Simulation summary

La in place of Hf at the 180° domain wall on (100) in polar orthorhombic (Pca21) Hf0.5Zr0.5O2, with the tetragonal pattern kept and the polar layers in register, cations ordered in planes that alternate along c, charge -1, defect at (0, 0, 0) of the non-polar parent's cell, one defect per 51 Å² of wall
functional: r2SCAN on r2SCAN+rVV10 geometries
remark: not checked against measurements; the fixed cell favours places midway through a step; uncorrected for its images' field, which can attract the wall
domain-wall binding energy of the defect (positive = bound): 0.068 eV

wurtzite Al0.75Sc0.25N doped with Si (18.8% of cation sites), charge-compensated by cation vacancies (6.25% of cation sites), zero stress, one Al24Sc12Si9N48 special quasirandom structure (SQS), single-domain
functional: r2SCAN+rVV10
remark: this method missed its lab check
d33 piezoelectric coefficient: 20.2 pm/V
d31 piezoelectric coefficient: -6.5 pm/V
d15 piezoelectric coefficient: -1.8 pm/V
clamped-film piezoelectric coefficient d33,f along c: 13.10 pm/V

isolated neutral Ca–Cr diatomic system, positive sign corresponds to δ+ on Cr, lowest electronic state obtained
functional: scalar-relativistic r2SCAN
net electric dipole at a pair distance of 0.2 Å: -2.50 D
net electric dipole at a pair distance of 0.25 Å: -2.85 D
net electric dipole at a pair distance of 0.3 Å: -3.25 D
net electric dipole at a pair distance of 0.35 Å: -2.84 D
net electric dipole at a pair distance of 0.4 Å: -2.70 D
net electric dipole at a pair distance of 0.45 Å: -2.69 D

low-density amorphous structure of InGaZnO4 at 5.24 grams per cubic centimetre, O atom (neighbours Ga at 1.82 Å (which has 3 O), Ga at 1.94 Å (5 O), In at 2.08 Å (6 O); 2.68 Å from the defect) at interstitial H (charge -1; as H on metal; nearest metals Ga at 1.6 Å, Zn at 1.7 Å, In at 3.3 Å, Ga at 3.4 Å and In at 3.4 Å)
functional: HSE06 ΔSCF on r2SCAN geometries
remark: not checked against measurements; a learned potential made the glass; usually not the lowest form at this charge; without the cell's charged background, about 0.2 eV higher per unit of positive charge
O 1s BE shift vs. mean O BE of the defect-free film: -0.40 eV

Si(100)-(2×1), with one OH and one H on each dimer, and every OH on the same side of the row, Al atom (bonded to 2 C and Cl, and to O of the surface) of intact adsorbed AlMe2Cl, coverage 0.85 per nm²
functional: r2SCAN ΔSCF on r2SCAN+rVV10 geometries
remark: its lab check passed, but had no case like this; its calibration, in a metal, may not carry over
Al 2p3/2 binding energy (referenced to the vacuum level of the adsorbate-free surface, calibrated to one measured line): 77.85 eV

a-In–Ga–Zn–O with cation ratio In:Ga:Zn = 2:1:1, nearest metal to an H on metal at an O vacancy holding one H (charge -1; with two electrons trapped on metals)
functional: HSE06 ΔSCF on r2SCAN geometries
remark: not checked against measurements; a learned potential made the glass; without the cell's charged background, about 0.2 eV higher per unit of positive charge; most sites may ionize in a larger cell; some sites include a lasting rearrangement of the glass; most sites are probably less stable than at charge +1
site-averaged In 3d CLS (4 In sites, site BE minus mean In BE in the defect-free film): -0.06 eV
lowest In 3d binding energy shift among 4 In sites with respect to the In average in the defect-free film: -0.35 eV
In 3d core-level binding energy shift relative to the In average in the defect-free film (maximum over 4 sites where the atom is In): 0.16 eV
site-averaged Zn 2p CLS (6 Zn sites, site BE minus mean Zn BE in the defect-free film): 0.17 eV
lowest Zn 2p binding energy shift among 6 Zn sites with respect to the Zn average in the defect-free film: -0.13 eV
Zn 2p core-level binding energy shift relative to the Zn average in the defect-free film (maximum over 6 sites where the atom is Zn): 0.29 eV

isolated Ru adatom on 2 ML of pseudomorphic Ta on Mo(110)
functional: r2SCAN+rVV10
remark: the added element's arrangement is assumed
adatom–Ta bond length (shortest) at the most stable site: 2.42 Å
perpendicular height over the clean surface's highest atom, in the most favorable site: 1.76 Å
q_Bader at the most stable adsorption site: -0.92 e
Hirshfeld spin moment (absolute value) of the adsorbed atom at its global-minimum adsorption site: 0.00 μ_B

gaseous MoMe(CO), name: carbonyl(methyl)molybdenum
functional: ωB97M-V without VV10//ωB97X-D3(BJ)
electric dipole moment: 1.83 D

gas-phase dissociation CuCl(NMe3) → Cu(NMe3) + Cl
functional: r2SCAN-D4//ωB97X-D3(BJ)
remark: not checked against measurements
bond strength (BDE, 0 K): 5.03 eV

gas-phase reaction SiH2Me2 + NH3 → SiH2Me(NH2) + CH4
functional: ωB97M-V//PBE0-D3(BJ)
298 K reaction enthalpy: -51.5 kJ mol⁻¹
Gibbs free energy of reaction at 298 K and 1 bar: -53 kJ mol⁻¹
Gibbs free energy of reaction at 500 K and 1 bar: -54 kJ mol⁻¹
Gibbs free energy of reaction at 700 K and 1 bar: -54 kJ mol⁻¹

HfSiO4 (I41/amd), Y on Hf's site next to interstitial H, charge 0, C1 symmetry
functional: DFT (r2SCAN)
hydrogen–oxygen bond distance in the defect center: 0.991 Å
d(H···O) from the defect H to the closest acceptor it faces: 1.913 Å
net integrated spin magnetization: 0 μ_B

outward diffusion of N at the Ir(111) surface, the most weakly bound atom of an adsorbed layer of 10.3 N atoms/nm² (6 per cell), with the others left on the surface, from its most stable site 2.15 to 4.3 Å deep to that up to 2.15 Å deep
functional: rev-vdW-DF2
remark: not checked against measurements
overall electronic energy barrier (w/o ZPVE): 1.37 eV
ΔE_ZPE (transition state minus initial state): -0.05 eV
frequency factor at 300 °C: 1.1e+13 s⁻¹